- Al5AsInN5 in P3m1, neutral vacant Al site (site 4 of 5), 36 atoms per supercell, pure elements as reference: PBEsol ΔEf 3.71 eV
- Al3W in Pmm2, neutral vacant Al site (site 1 of 3), supercell size: 32 atoms, chemical potential limit: Al-rich: r2SCAN+SOC ΔEf 1.24 eV
- NP3V5 in P63/mcm, neutral O at an interstitial site, 36 atoms per supercell, pure elements as reference: LDA (remark: doubtful: it includes the strain energy of another functional's geometry) ΔEf 1.26 eV
- Hf3Ir12Ti in P4/mmm, neutral vacant Ir site (site 4 of 5), 32 atoms per supercell, pure elements as reference: r2SCAN ΔEf 2.83 eV
- AuKPRb in Ama2, neutral Au on the K site, 32 atoms per supercell, pure elements as reference: HSE06 (remark: doubtful: it includes the strain energy of another functional's geometry) ΔEf 0.59 eV
- AgAuIn in I4mm, neutral vacant Ag site, 27 atoms per supercell, pure elements as reference: PBEsol ΔEf 0.29 eV
- CoP2Ru in P21/m, neutral P on the Ru site, 32 atoms per supercell, pure elements as reference: PBEsol ΔEf 2.44 eV
- AsHf2P in R3m, neutral C at an interstitial site, 52 atoms per supercell, pure elements as reference: MACE-MPA-0 (machine-learned potential) ΔEf 2.42 eV
- GeIrMnTi in F-43m, neutral vacant Ti site, 32 atoms per supercell, pure elements as reference: r2SCAN+rVV10 (remark: doubtful) ΔEf 2.76 eV
- LaMnRuP2 in I-4m2, neutral La vacancy, 25-atom cell, from the pure elements: rev-vdW-DF2 (remark: doubtful: it includes the strain energy of another functional's geometry) ΔEf 4.17 eV
- In6Zr in Fm-3m, neutral H at an interstitial site, supercell size: 28 atoms, chemical potential limit: In-rich: PET-OMAD-S (machine-learned potential) (remark: doubtful) ΔEf 0.48 eV
- Pd4Sc5Zn in P4/mmm, neutral vacant Pd site (site 2 of 2), 40 atoms per supercell, pure elements as reference: PET-OMAD-S (machine-learned potential) ΔEf 2.37 eV
- AgAl6CuNi2 in P3m1, neutral vacant Al site (next to 1 Ag, 6 Al and 4 Ni), 40 atoms per supercell, pure elements as reference: HSE06 (remark: doubtful: it includes the strain energy of another functional's geometry) ΔEf 2.17 eV
- MgRh2Si in Cmcm, neutral vacant Mg site, 24 atoms per supercell, pure elements as reference: PBEsol ΔEf 2.85 eV
- AsSc5Se4 in Immm, neutral As on the Se site (site 1 of 2), 30 atoms per supercell, pure elements as reference: LDA (remark: doubtful: it includes the strain energy of another functional's geometry) ΔEf 0.36 eV
- Al2LaPd4Zn in R-3m, neutral La on the Al site, 32 atoms per supercell, pure elements as reference: vdW-DF-C09 (remark: doubtful: it includes the strain energy of another functional's geometry) ΔEf 0.89 eV
- CdIn2Se4 in I-42m, neutral In on the Cd site, 28 atoms per supercell, pure elements as reference: SCAN+rVV10 (remark: doubtful: it includes the strain energy of another functional's geometry) ΔEf 0.82 eV
- Sn4Ge2STe5 in P3m1, neutral Sn vacancy (site 1 of 4), 36-atom cell, from the pure elements: r2SCAN+SOC (remark: doubtful: it includes the strain energy of another functional's geometry) ΔEf 0.20 eV
- AlCoV2 in I4/mmm, neutral vacant vanadium site (next to 4 Al, 2 Co and 8 V), 32 atoms per supercell, pure elements as reference: MACE-MPA-0 (machine-learned potential) ΔEf 2.14 eV
- LaGaSe2 in Pmn21, neutral H interstitial, 32-atom cell, from the pure elements: PET-MAD-S 1.6 (machine-learned potential) ΔEf 0.22 eV
- Ba3O9TaZr2 in P-3m1, neutral vacant O site (next to 2 Zr), 30 atoms per supercell, pure elements as reference: MACE-MPA-0 (machine-learned potential) ΔEf 6.62 eV
- AgGa2La8 in P-1, neutral Ga self-interstitial, 33 atoms per supercell, pure elements as reference: OFR2 (remark: doubtful: it includes the strain energy of another functional's geometry) ΔEf -0.67 eV
- Ir7Al in Fm-3m, neutral Ir vacancy (next to 12 Ir), 32-atom cell, Al-rich: optB88-vdW (remark: doubtful: it includes the strain energy of another functional's geometry) ΔEf 2.07 eV
- CGe5Si6 in P1, neutral vacant Ge site (site 3 of 3), 36 atoms per supercell, pure elements as reference: optB88-vdW (remark: doubtful: it includes the strain energy of another functional's geometry) ΔEf 1.72 eV